Calculated properties

MgHgO2 [No. 15]; r²SCAN; vibrational frequency with the highest IR intensity: 576 cm⁻¹; IIR of the strongest band: 730 km/mol; total IR intensity: 2192 km/mol; frequency of the highest polar LO mode: 702 cm⁻¹